Computed values

| Formula | Symmetry | Theory | Result |
|---|---|---|---|
| triclinic KGa$_{2}$I$_{3}$Br$_{4}$ | P1 | r²SCAN+rVV10 | magnetic moment 0.00 μB per atom |
| hexagonal LiYbGa$_{4}$ | P$\bar{6}$m2 | r2SCAN | volumetric mass density 6.91 g/cm^3; E$_{compound}$ − E$_{competing}$ phases -40 meV atom⁻¹; cohesion energy 3.02 eV/atom; D(E$_{F}$) 0.62 per eV per atom |
| tetragonal BaAg$_{2}$O$_{4}$ | I4$_{1}$/a | HSE06 | magnetic moment 0.00 μB per atom |
| Mg3Cd2 | P4/mbm | r²SCAN, for the best-conducting or the mean polarisation | lowest plasmon resonance energy (max-conductivity or avg. polarization) 9.16 eV |
| orthorhombic InSnSeCl | Pmn2$_{1}$ | optB86b-vdW | E$_{compound}$ − E$_{competing}$ phases 1 meV atom⁻¹ |
| tetragonal AgGaBr$_{4}$ | P$\bar{4}$2c | the Bethe-Salpeter equation (on r²SCAN's bands) | BSE binding energy of the lowest singlet exciton 0.586 eV; energy of the first bright exciton relative to the lowest singlet exciton 0.000 meV; first bright exciton's total oscillator strength 0.90 per nm³; lowest bright exciton oscillator strength for optimally polarised light 2.7 per nm³ |
| monoclinic Ba$_{2}$Bi$_{2}$O$_{5}$ | P2$_{1}$/c | G0W0 with spin-orbit coupling | calculated VBM–CBM gap 3.22 eV |
| tetragonal MgCd$_{2}$MnTe$_{4}$ | I$\bar{4}$2m | HSE06 | calculated minimum direct band gap 2.32 eV |